Relaxed structures from a DFT study of Ga on Al's site near the interface of amorphous Al2O3 on amorphous InGa3Zn2O8

They can include metastable forms and reference structures, such as a clean host or a free molecule. Learned potentials proposed many of the starting structures, and made any amorphous part.

A periodic cell (Al103Ga61In20O316Zn40), relaxed in HSE06:
540
Lattice="11 11 0 -11 11 0 0 0 25.3497" pbc="T T T"
Ga -2.633 3.938 0.219
O -3.142 9.364 0.219
O 7.859 9.367 0.231
Ga -2.635 14.938 0.232
O 0.268 9.902 0.276
O 0.271 20.896 0.276
In 2.52 3.895 0.411
In 2.528 14.898 0.405
O -5.395 7.196 0.703
O 5.604 7.194 0.722
Zn -3.484 11.301 0.699
Zn 7.535 11.311 0.701
Zn -7.422 11.684 0.672
Zn 3.581 11.682 0.667
Ga -1.426 9.085 0.924
Ga 5.538 16.243 0.945
Ga -1.424 20.082 0.928
Ga 3.429 7.334 0.98
Ga -5.469 16.237 0.957
Ga 3.44 18.336 0.982
O -2.06 5.492 1.146
O 3.676 5.465 1.119
O 3.682 16.467 1.12
In -0.032 6.19 1.23
O 1.502 7.716 1.173
O -5.228 14.177 1.202
O 5.783 14.189 1.196
O -2.054 16.489 1.155
In -0.026 17.189 1.238
O 1.511 18.714 1.175
O -2.025 2.86 1.597
O -2.024 13.856 1.604
O 0.332 0.991 1.732
Zn -0.076 2.879 1.655
O -7.726 10.125 1.749
O 3.27 10.126 1.744
O 0.333 11.993 1.735
O -8.043 13.303 1.678
O 2.964 13.304 1.671
Zn -0.074 13.881 1.66
Zn -9.568 9.693 1.886
Zn 1.428 9.69 1.886
O -2.031 10.539 2.144
O 8.974 10.54 2.146
O -4.729 11.351 2.2
O 6.279 11.357 2.193
O 0.732 4.483 2.342
O -1.132 7.799 2.324
O 0.737 15.484 2.342
O -1.13 18.798 2.33
Ga -4.963 13.095 2.621
Ga 6.04 13.101 2.612
O 3.917 7.82 2.749
O -5.018 5.521 2.782
Zn -2.704 6.418 2.767
O -7.074 7.82 2.753
O -5.021 16.513 2.788
Zn -2.699 17.415 2.778
O -3.76 8.004 3.105
O 7.24 8.001 3.103
Ga -0.722 11.386 3.131
Ga 10.283 11.386 3.133
Zn -2.323 3.677 3.274
Ga -5.395 7.295 3.325
Ga 5.602 7.294 3.307
Zn -2.322 14.669 3.285
Ga -7.158 9.884 3.459
Ga 3.839 9.885 3.454
In -3.721 10.009 3.478
In 7.28 10.008 3.47
Ga -8.181 13.023 3.462
Ga 2.821 13.024 3.455
O 0.365 9.842 3.589
O 0.37 20.843 3.592
O 0.941 6.736 3.893
O -3.726 13.443 3.944
O 7.275 13.45 3.938
O -6.354 13.545 3.863
O 4.648 13.548 3.855
Zn -6.233 15.58 3.914
Zn 4.768 15.584 3.903
O 0.942 17.736 3.892
Ga -0.299 8.084 3.96
Ga -0.295 19.087 3.964
Ga 1.252 4.826 4.078
O -8.138 11.362 4.144
O 2.86 11.364 4.139
Ga 1.255 15.826 4.077
O -1 1.833 4.285
O -2.315 5.242 4.303
Zn 2.796 7.141 4.295
O -1.003 12.832 4.286
O -2.316 16.236 4.312
Zn 2.797 18.141 4.293
O -5.59 9.753 4.393
O 5.41 9.756 4.381
O 1.752 2.961 4.578
O 1.754 13.962 4.574
O 3.093 5.213 4.666
O 3.096 16.215 4.662
O -8.053 8.921 5.017
O 2.946 8.923 5.013
O -2.389 10.671 4.959
O 8.611 10.673 4.953
O 5.122 7.218 5.137
Zn -9.409 10.342 5.121
Zn 1.588 10.342 5.114
O -5.875 7.217 5.15
Ga -2.703 12.515 5.217
Ga 8.299 12.518 5.208
O -0.977 8.025 5.635
Ga -5.53 13.456 5.568
Ga 5.474 13.46 5.559
O -5.102 15.26 5.626
O 5.898 15.265 5.618
O -0.974 19.027 5.638
O 0.515 4.702 5.821
O 0.516 15.702 5.819
Zn -0.303 2.909 5.867
Zn -0.307 13.913 5.867
Ga -6.401 8.847 5.968
Ga 4.603 8.848 5.956
O -4.368 12.157 6.119
O 6.636 12.162 6.114
In -3.2 4.979 6.203
In -3.2 15.974 6.217
Zn 4.801 5.867 6.414
Zn 4.796 16.861 6.421
O -2.254 2.857 6.494
In 2.431 3.868 6.52
O -2.252 13.85 6.504
In 2.431 14.866 6.515
Zn -0.26 6.341 6.587
Zn -0.258 17.341 6.59
In -1.893 9.574 6.712
In 9.112 9.578 6.707
O 0.576 10.299 6.703
O -6.963 13.446 6.743
O 4.041 13.45 6.734
O 0.579 21.303 6.709
O -6.471 10.437 6.991
O 4.535 10.437 6.979
O -3.913 9.176 7.24
O 7.093 9.179 7.233
Ga -4.703 10.817 7.382
Ga 6.301 10.819 7.374
O 0.954 2.48 7.454
O -1.823 5.724 7.465
O 1.318 7.067 7.484
O 0.954 13.479 7.451
O -1.816 16.721 7.472
O 1.313 18.074 7.49
O 3.621 5.093 7.733
O -4.699 6.008 7.66
O 3.609 16.093 7.735
O -4.695 17.017 7.651
O -6.787 8.044 7.781
O 4.22 8.045 7.77
Ga 0.851 8.759 7.788
Zn -9.506 11.608 7.784
Zn 1.491 11.606 7.77
Ga 0.852 19.765 7.797
O -2.139 11.259 8.1
O 8.863 11.266 8.087
Ga 4.438 12.924 8.443
O -0.891 8.847 8.476
Ga -6.562 12.925 8.452
In -2.959 13.214 8.496
In 8.039 13.217 8.477
O -0.892 19.866 8.488
Zn 2.876 6.707 8.694
Ga -7.142 9.781 8.667
Ga 3.862 9.781 8.653
O -4.881 12.166 8.701
O 6.12 12.168 8.694
Zn 2.862 17.697 8.707
In -4.831 7.823 8.781
In 6.177 7.827 8.774
O -8.963 9.528 8.927
O 2.041 9.52 8.913
O -7.852 11.74 8.895
O 3.149 11.733 8.873
Ga -5.553 15.836 8.941
O -3.878 14.993 9.048
Ga 5.448 15.832 8.953
O -3.879 3.987 9.074
Ga 0.369 2.749 9.227
Zn -2.223 5.129 9.235
Ga 0.371 13.745 9.223
Zn -2.218 16.129 9.243
O -1.356 3.216 9.525
O -1.348 14.221 9.543
O -5.527 9.699 9.632
O 5.477 9.703 9.619
O 4.482 14.301 9.648
O 0.261 0.881 9.707
O 0.26 11.878 9.705
O -6.511 14.304 9.654
O 1.613 3.963 9.842
Ga 9.601 10.941 9.788
Ga -1.405 10.952 9.806
Ga -1.511 7.918 9.926
O 1.602 14.958 9.857
Ga -1.504 18.916 9.932
O -6.14 6.296 9.971
O 4.861 6.3 9.962
O -3.226 7.315 9.977
O -3.221 18.319 9.972
O -0.939 6.243 10.363
Zn 1.937 11.047 10.36
Zn -9.065 11.063 10.383
O -0.938 17.241 10.376
O 2.118 6.926 10.637
Zn -4.706 11.245 10.567
Zn 6.292 11.244 10.561
O -2.782 12.023 10.573
O 8.219 12.006 10.567
O 2.105 17.91 10.643
Ga 3.085 3.358 10.834
Ga 3.08 14.35 10.832
O -1.21 9.481 10.995
O -1.207 20.483 10.998
In 0.74 5.426 11.168
In 0.724 16.401 11.205
O 2.992 9.801 11.341
O -8.023 9.806 11.36
O 2.451 12.746 11.511
O -8.552 12.771 11.543
In -1.861 2.589 11.666
Zn -3.157 6.312 11.749
In -1.835 13.604 11.69
Zn -3.16 17.315 11.746
Ga 4.441 6.37 11.763
Ga 4.443 17.36 11.773
Ga 2.207 8.289 11.912
Ga 2.204 19.277 11.905
O -0.028 3.553 11.987
O 3.567 4.671 12.047
O 3.573 15.659 12.047
O -5.669 12.017 12.076
O 5.332 12.024 12.07
O -0.01 14.548 12.07
O -2.806 15.453 12.137
O -2.787 4.453 12.156
O -4.918 6.904 12.422
O 6.079 6.92 12.409
Zn 3.688 11.155 12.533
Zn -7.3 11.139 12.554
O -0.681 1.109 12.842
Ga 1.103 1.557 12.844
O -0.695 12.063 12.817
Ga 1.082 12.535 12.795
Ga -1.137 9.103 12.852
Ga -1.138 20.1 12.851
O 3.501 7.464 12.986
O -2.494 7.846 12.966
O 0.636 8.322 12.999
O 3.504 18.465 12.986
O -2.495 18.847 12.965
O 0.637 19.328 12.997
O 0.629 5.647 13.285
O 0.67 16.65 13.303
Ga -4.796 12.855 13.419
Ga 6.201 12.858 13.417
Ga -4.251 8.237 13.55
Ga 6.748 8.248 13.541
O -9 11.085 13.544
O 1.983 11.057 13.513
O -2.954 13.1 13.616
O 8.044 13.11 13.62
Al 0.068 4.057 13.703
O -4.99 14.663 13.688
O 6.006 14.665 13.691
Al -3.166 4.087 13.842
Zn 4.139 4.147 13.78
O -4.428 10.029 13.794
O 6.581 10.041 13.787
Al -3.159 15.088 13.829
Al 0.161 15.061 13.837
Zn 4.131 15.134 13.781
O 1.387 13.795 14.037
O 1.308 2.869 14.08
Al 0.719 7.054 14.281
Al 0.728 18.068 14.282
O -1.269 10.023 14.44
O 9.731 10.034 14.43
O -1.442 4.032 14.606
Ga -1.539 11.944 14.579
Ga 9.464 11.953 14.588
O -1.452 15.015 14.585
O -3.482 5.604 14.803
Al -7.235 7.503 14.831
Al 3.761 7.497 14.827
O -3.479 16.609 14.787
O 4.234 5.711 15.029
O 4.224 16.707 15.024
O -5.205 7.611 15.103
O 5.795 7.619 15.092
O -7.589 9.306 15.1
O 3.4 9.298 15.092
Al 2.042 10.475 15.147
O -5.463 12.358 15.125
O 5.54 12.363 15.125
Al -8.948 10.483 15.174
O 2.113 6.784 15.266
O -0.646 7.283 15.334
Al -4.503 10.838 15.327
Al 6.506 10.847 15.322
O 2.116 17.814 15.279
O -0.645 18.296 15.325
O 3.329 3.438 15.509
O 3.33 14.435 15.518
Al -5.102 5.792 15.633
Al -5.092 16.797 15.625
Al -2.207 6.497 15.744
Al -2.205 17.506 15.724
Al 1.519 13.514 15.813
O -0.43 1.913 15.893
Al 1.481 2.526 15.855
Al 2.585 5.131 15.894
Al -1.01 8.998 15.944
O -2.91 11.376 15.91
O 8.097 11.38 15.914
O -0.417 12.909 15.871
O 0.856 15.296 15.871
Al 2.559 16.135 15.861
Al -1.014 20.007 15.934
O 0.719 9.656 16.038
O 2.341 11.957 16.045
O 0.711 20.666 16.04
O 0.889 4.288 16.119
O -2.693 8.222 16.098
O -8.673 11.979 16.052
O -2.695 19.231 16.08
Al -6.167 13.703 16.17
Al 4.836 13.704 16.173
Al -1.115 3.576 16.401
Al -1.118 14.573 16.369
O -5.221 9.798 16.529
O 5.778 9.81 16.517
O -5.124 15.13 16.479
O 5.866 15.131 16.489
Al -4.362 8.215 16.746
Al 6.635 8.225 16.73
Al -6.886 9.353 16.748
Al 4.115 9.362 16.73
O -1.945 5.186 16.937
O -2.817 13.873 16.946
O -1.929 16.191 16.908
O -2.831 2.879 16.955
O -6.897 7.641 17.012
O 4.114 7.653 17.011
O -4.245 6.376 17.177
O -4.235 17.386 17.16
Al -3.592 15.424 17.336
Al -3.61 4.425 17.363
Al -2.944 12.214 17.474
Al 8.063 12.22 17.479
O 2.714 5.32 17.633
O -8.055 10.207 17.623
O 2.966 10.204 17.64
O 2.655 16.302 17.605
O -6.598 12.945 17.661
O 4.404 12.951 17.666
O 1.633 2.541 17.814
Al 1.217 9.629 17.769
O 1.643 13.575 17.763
Al 1.197 20.631 17.774
Al -8.232 12.034 17.92
Al 2.779 12.033 17.91
O -0.714 9.127 18.101
Al 2.936 17.973 18.145
O -0.719 20.127 18.106
O -0.603 3.471 18.223
Al 1.258 4.356 18.238
Al 2.962 6.989 18.164
O 1.499 7.968 18.239
O -0.57 14.486 18.188
O 1.487 18.967 18.233
O -4.364 11.609 18.334
O 6.634 11.626 18.331
Al 1.281 15.339 18.342
O -4.068 8.531 18.474
O 6.943 8.55 18.453
O -1.533 11.829 18.469
O 9.457 11.824 18.49
Al 0.028 12.815 18.519
Al 0.022 1.814 18.562
O 0.207 5.751 18.572
O -10.02 11.207 18.602
O 0.997 11.223 18.574
O 0.225 16.741 18.597
Al -3.657 6.831 18.937
Al -0.156 7.448 18.949
Al -1.434 16.074 18.947
Al -3.639 17.846 18.908
Al -1.437 5.071 18.954
O -3.355 15.798 19.043
Al -0.151 18.448 18.953
O -3.401 4.792 19.084
O -1.913 6.876 19.083
O -1.898 17.883 19.066
Al -5.77 12.53 19.201
Al 5.235 12.561 19.212
Al -1.437 10.265 19.333
Al 9.553 10.255 19.343
Al -4.531 10.048 19.4
Al 6.475 10.071 19.379
O -6.204 9.352 19.621
O 4.821 9.366 19.648
O -7.502 11.928 19.659
O 3.496 11.943 19.664
O 3.563 6.81 19.794
O 3.55 17.794 19.77
O 1.936 4.269 20.041
O -4.95 6.443 20.095
O 6.076 6.492 20.077
O -4.935 13.861 20.133
O 6.057 13.919 20.133
O 1.976 15.248 20.069
O -2.93 10.099 20.212
O 8.056 10.076 20.223
O 0.574 12.909 20.234
O 0.557 1.889 20.276
Al -9.931 11.145 20.488
Al 1.085 11.164 20.467
Ga -4.783 15.695 20.535
Al 6.236 15.705 20.526
Al -6.008 7.837 20.616
Al 4.994 7.852 20.645
O -8.806 9.744 20.599
O 2.196 9.756 20.589
O -5.201 11.438 20.622
O 5.815 11.473 20.622
O -1.131 4.718 20.679
O 0.272 7.515 20.669
Al -7.127 10.469 20.669
Al 3.874 10.48 20.673
O -1.128 15.723 20.677
O 0.278 18.505 20.675
Al 2.995 5.499 20.805
O -0.461 10.34 20.764
Al 3.031 16.496 20.818
O -0.476 21.317 20.778
Al 1.388 3.058 21.224
Al 1.393 14.038 21.244
O 4.387 4.59 21.419
O 4.456 15.602 21.39
Al 0.126 5.844 21.524
Al 1.813 8.163 21.529
Al -4.336 12.783 21.499
Al 6.664 12.827 21.482
Al 0.13 16.841 21.529
Al 1.816 19.152 21.532
O -4.658 8.626 21.557
O 6.323 8.612 21.627
O 1.876 6.27 21.92
O -7.317 8.199 21.873
O 3.674 8.221 21.887
Al -3.297 9.594 21.873
Al 7.695 9.579 21.889
O 1.887 17.249 21.922
O -3.728 4.883 22.033
O -2.663 13.359 21.978
O 8.338 13.354 21.978
Al -2.04 4.226 22.146
O -3.698 15.901 22.088
Al -2.025 15.223 22.155
O -9.916 11.377 22.285
O 1.096 11.42 22.263
O -8.255 13.437 22.25
O 2.769 13.457 22.255
O 0.5 3.997 22.39
O 0.484 14.974 22.392
O -7.005 10.935 22.479
O 4.005 10.945 22.477
Al -0.284 10.194 22.581
Al -0.293 21.166 22.593
O -1.817 9.077 22.71
Al -6.808 14.365 22.667
Al 4.22 14.389 22.657
O -1.821 20.054 22.72
O -1.134 6.052 22.761
O -3.811 11.127 22.827
O 7.195 11.106 22.848
O -5.305 13.445 22.843
O 5.708 13.455 22.844
O -1.118 17.035 22.782
O 0.898 8.844 23.032
Al -8.447 11.814 23.038
Al 2.567 11.828 23.036
O 0.896 19.814 23.038
Al -4.346 5.775 23.439
O -5.912 6.408 23.421
O 5.086 6.415 23.434
Al -1.674 7.491 23.536
Al -6.71 7.922 23.475
Al 4.29 7.931 23.482
Al -5.542 10.818 23.51
Al 5.464 10.816 23.516
Al -2.464 12.39 23.47
Al 8.522 12.362 23.461
Al -4.348 16.784 23.472
Al -1.673 18.475 23.553
O -1.678 3.788 23.941
O -0.97 11.491 23.868
O 10.018 11.474 23.876
O -3.344 7.124 24.021
O -1.676 14.761 23.954
Al 0.089 3.971 24.061
O -5.531 9.153 24.117
Al 0.089 14.971 24.07
O -3.34 18.123 24.055
O 5.454 9.161 24.154
O -6.903 14.466 24.424
O 4.109 14.488 24.416
O -8.035 8.034 24.634
O 2.956 8.033 24.634
O -8.854 11.554 24.695
O 2.147 11.553 24.687
O -4.305 4.598 24.83
Al 1.122 8.401 24.774
Al -5.243 13.585 24.772
Al 5.763 13.593 24.766
Al 1.126 19.391 24.78
O -5.828 11.853 24.906
O 5.168 11.867 24.9
O -3.426 12.909 24.87
O 7.58 12.913 24.864
O -4.31 15.595 24.851
O 0.966 5.15 25.013
O -0.664 7.714 24.982
Al -4.352 8.197 25.046
O 0.97 16.154 25.012
O -0.662 18.707 24.994
O 0.555 2.595 25.064
Al 6.644 8.203 25.067
O 0.568 13.599 25.073
Al 0.433 0.752 25.216
Al 0.439 11.757 25.219
